Simulation summary

According to r²SCAN, a nearest-neighbor Ta_Hf–Sr_Hf pair in m-hafnia (charge -1, atom: Ta with 7 O at 1.90 to 2.25 Å, part of the defect) has a ground-state partial charge on tantalum from Bader analysis of 2.91 e.
At the r2SCAN on r2SCAN+rVV10 geometries level, a surface Ta atom (bonded to 2 H and 10 Ta, and to C and Si of the adsorbate; 0.2 Å above the adsorbate-free surface's top heavy atom) beside reacted SiHMe3 (split into C3H9Si (on Ta) and H (on Ta)) on uncovered (110) face of tantalum (coverage 0.81 per nm²) (remark: other products may be lower) shows a Bader effective charge of tantalum in the ground state of 0.37 e and a Bader atomic charge q(Ta) in the core-hole final state, hole charge counted of -0.34 e.